gaseous TiCl2(NH2)2⁺ (doublet, cation of: diamidodichlorotitanium) was studied in ωB97X-D3(BJ), where its N–Ti–N angle equals 93 deg. gaseous TiCl2(NMe2)2⁺ (doublet, cation of: dichlorobis(dimethylamido)titanium) was studied in ωB97X-D3(BJ), where its N–Ti–N angle equals 95 deg.